DFT results

Q: What does MACE-MPA-0+D3(BJ) (machine-learned potential) give for rhombohedral ScSiSe₃ in #148 (remark: without LO-TO splitting)?
A: The maximum zone-center phonon frequency (no LO-TO splitting) is 563 cm⁻¹.

Q: What does B3PW91 give for a vanadium-on-germanium substitution in orthorhombic ZnGeN₂ (on 1 of 8 sublattice sites)?
A: The calculated energy gap between occupied and unoccupied states is 2.653 eV, the total spin magnetic moment of the cell is 1 Bohr magnetons and the maximum local spin moment is 0.964 Bohr magnetons.

Q: What does HSE give for Yb2PdIr3 in R-3m?
A: The D(E) averaged from about 0.4 eV below to about 0.4 eV above E_F is 0.393 states/eV per atom.

Task: estimate the SevenNet-l3i5 (machine-learned potential) result for trigonal Rb₂RhF₆(112̄0) in #164 (5.9 Å slab).
Answer: surface formation energy 0.3 J/m²

Q: What does r2SCAN+rVV10 give for a 2D slab of ordered Zr₀.₂₅Ti₀.₇₅Te₂?
A: The work function φ is 5.0 eV.

Task: estimate the CAM-B3LYP result for Iᵢ⁰ in monoclinic Rb₂CoI₄ in #11 (28-atom simulation cell).
Answer: calculated largest energy gap near the Fermi level 3.769 eV, calculated energy gap between occupied and unoccupied states 3.769 eV, total spin magnetic moment of the cell 11 Bohr magnetons and maximum local spin moment 2.572 Bohr magnetons

Task: estimate the GGA-PBEsol result for Y(Mg)⁰ in cubic MgYHgTl in #216 (32-atom supercell, referenced to the pure elements).
Answer: defect formation enthalpy ΔH_f 0.0 eV

Q: What does GGA-PBEsol give for tetragonal HfAsP in #129?
A: The min. optical phonon freq. at Γ (imag. as negative) is 63.01 cm⁻¹.

Task: estimate the r²SCAN result for V(Zn)⁰ (site 1 of 2) in orthorhombic Zr₅Zn₂Sn in #69 (32-atom simulation cell).
Answer: D(E) averaged from about 0.4 eV below to about 0.4 eV above E_F 1.159 states/eV per atom

Task: estimate the SevenNet-l3i5 (machine-learned potential) result for Hf substituting for Sr (next to 4 In and 3 Sn) in Sr2InSn in P21/m (1 in 16).
Answer: substitution energy 1.8 eV

Task: estimate the r2SCAN+SOC result for cubic BaMg₃(110) in #225 (11.0 Å slab) (remark: doubtful: it includes the strain energy of another functional's geometry).
Answer: surface formation energy 0.5 J/m²

Q: What does GGA-PBEsol give for monoclinic Sc₄CoRh₅Sn₄ in #6?
A: The D(E) averaged from about 0.4 eV below to about 0.4 eV above E_F is 0.483 states/eV per atom and the mixing enthalpy with respect to R3m Sc₂Rh₃Sn₂ and R3m Sc₂Co₃Sn₂ is 4.878 meV atom⁻¹.

Task: estimate the r²SCAN result for triclinic Ba₅As₂ in #2.
Answer: D(E) averaged from about 0.4 eV below to about 0.4 eV above E_F 0.841 states/eV per atom

Task: estimate the r2SCAN+SOC result for the (100) surface of BaRuIrGe2 in I-4m2 (8.5 Å film) (remark: doubtful: it includes the strain energy of another functional's geometry).
Answer: surface formation energy 1.4 J/m²

Task: estimate the r²SCAN result for In(Zn) (next to 4 Se) in trigonal HgZn₃Se₂Te₂ in #156 (on 1 of 12 sublattice sites).
Answer: cell parameter a 4.286 Å, lattice parameter c 14.04 Å, mean dopant–neighbour distance over the 4 closest atoms 2.748 Å and change in average atomic volume 2.530 %

Q: What does HSE give for tetragonal ZrNb₄Mn₅(101) in #123 (9.0 Å slab)?
A: The magnetic moment per atom is 0.5 μB per atom.

Q: What does r2SCAN+rVV10 give for the (110) surface of V3Ru2 in P4/mmm (8.4 Å film)?
A: The surface formation energy is 3.1 J/m².

Q: What does HSE give for Al substituting for Co in HfFeCo4 in F-43m (1 in 16) (remark: doubtful: the cell isn't fully relaxed)?
A: The D(E) averaged from about 0.4 eV below to about 0.4 eV above E_F is 0.383 states/eV per atom, the spin polarization near E_F is -11.74 %, the total spin magnetic moment of the cell is 37.15 Bohr magnetons and the maximum local spin moment is 3.324 Bohr magnetons.

Q: What does optB88-vdW give for Fe(V)⁰ in rhombohedral Ti₂V₃Fe in #166 (24-atom supercell, referenced to the pure elements) (remark: doubtful: it includes the strain energy of another functional's geometry)?
A: The defect formation enthalpy ΔH_f is -0.6 eV.

Q: What does r²SCAN give for Ca(Al)⁰ in tetragonal CaZn₂Al₂ in #139 (25-atom supercell, referenced to the pure elements)?
A: The defect formation enthalpy ΔH_f is 1.6 eV.

Q: What does HSE give for V(Fe)⁰ in hexagonal Ta₂RuFe₃ in #194 (36-atom simulation cell)?
A: The D(E) averaged from about 0.4 eV below to about 0.4 eV above E_F is 0.595 states/eV per atom, the spin polarization near E_F is 18.39 %, the total spin magnetic moment of the cell is 48.99 Bohr magnetons and the maximum local spin moment is 3.180 Bohr magnetons.

Q: What does HSE give for SrS3 in Aea2?
A: The atomic volume is 25 Å3/atom.

Task: estimate the HISS result for tetragonal EuAu₂Ge₂(100) in #139 (6.6 Å slab).
Answer: calculated band-gap energy 0.0 eV

Task: estimate the r²SCAN result for a neutral Y-on-Al antisite (site 2 of 3) in CaY2Al9 in R-3m (48-atom cell, from the pure elements).
Answer: defect formation enthalpy ΔH_f 0.0 eV

Task: estimate the GGA-PBEsol result for Nd(Gd) (9-fold site) in monoclinic Gd₂SiO₅ in #14 (on 1 of 8 sublattice sites).
Answer: cell parameter a 9.127 Å, length of lattice vector b 7.016 Å, lattice parameter c 6.733 Å, mean dopant–neighbour distance over the 9 closest atoms 2.500 Å and change in average atomic volume 0.629 %

Task: estimate the HSE result for Liᵢ⁰ in trigonal RbHgTlCl₆ in #149 (27-atom supercell, referenced to the pure elements) (remark: doubtful: it includes the strain energy of another functional's geometry).
Answer: defect formation enthalpy ΔH_f -1.9 eV

Task: estimate the EAM (force field) result for tetragonal FePt₂Au(110) in #123 (3.9 Å slab).
Answer: surface formation energy 2.1 J/m²

Q: What does HSE12s give for W(Pt)⁰ in tetragonal W₂CoPt in #139 (36-atom simulation cell)?
A: The D(E) averaged from about 0.4 eV below to about 0.4 eV above E_F is 0.423 states/eV per atom.

Q: What does r2SCAN+SOC give for Cl(Se) (site 1 of 2) in monoclinic Cu₃PSSe₃ in #8 (on 1 of 12 sublattice sites) (remark: doubtful: it includes the strain energy of another functional's geometry)?
A: The substitution energy is -0.3 eV.

Task: estimate the rVV10 result for Ga(Mo) (site 2 of 3) in trigonal Mo₃VSe₃Te₅ in #156 (on 1 of 9 sublattice sites).
Answer: substitution energy 2.4 eV

Task: estimate the r2SCAN+rVV10 result for V(Se)⁰ (site 4 of 4) in trigonal TaPt₃Se₈ in #164 (36-atom simulation cell) (remark: doubtful: the cells may differ in a second way, such as a distortion that only some of them made, so their differences needn't come from the stated change).
Answer: D(E) averaged from about 0.4 eV below to about 0.4 eV above E_F 0.223 states/eV per atom

Task: estimate the GGA-PBEsol result for Pd4Ag in R-3m.
Answer: D(E) averaged from about 0.2 eV below to about 0.2 eV above E_F 1.627 states/eV per atom